Calculated properties

Within PBEsol, Mg3BN3 (magnesium boron nitride) (P4/mmm) is found to have a formation energy of -0.90 eV per atom.

Within r2SCAN+rVV10, Te4 V1 W1 (R3m) is found to have a net magnetic moment of 0.17 μB per atom.

Within MACE-MPA-0 (machine-learned potential), Zn5S2Se2Te (R3m) (+1.5% biaxial strain in the (10-10) plane) is found to have a volume of 23.8 Å³ per atom.

Within PET-MAD-S 1.6 (machine-learned potential), wurtzite gallium nitride (+2% isotropic strain within the (10-10) plane) is found to have a lowest optical phonon at the zone centre (negative if imaginary) of 141.0 cm⁻¹.

Cu1 Lu1 O2 (R-3m) (+1% isotropic strain within the (10-10) plane) was studied in MACE-MPA-0 (machine-learned potential) (remark: without LO-TO splitting), where its highest zone-center phonon frequency equals 608 cm⁻¹.

AgBiOSe (P4/nmm) (+1.5% biaxial strain in the (110) plane) was studied in LDA (remark: without LO-TO splitting), where its highest zone-center phonon frequency equals 420 cm⁻¹.

Within HSE06, Na1 Rb1 S1 (P4/nmm) is found to have a calculated band gap of 3.37 eV.

Within r2SCAN, CuRhPt4Al6 (I4/mmm) (remark: without LO-TO splitting) is found to have a highest zone-center phonon frequency of 346 cm⁻¹.

Within PBEsol, TmAgTe2 (P-421m) is found to have a net magnetic moment of 0.42 μB per atom.

Pd1 Ta3 (Pm-3n) was studied in EAM (force field), where its volume equals 18.3 Å³ per atom.

In4GaAsSb4 (R3m) (at 6 GPa) was studied in PBEsol, where its lowest optical phonon at the zone centre (negative if imaginary) equals 17.34 cm⁻¹.

Within r2SCAN, Ag1 Al2 Cu1 Se4 (I-4) is found to have a mean electron effective mass of 0.16 electron masses.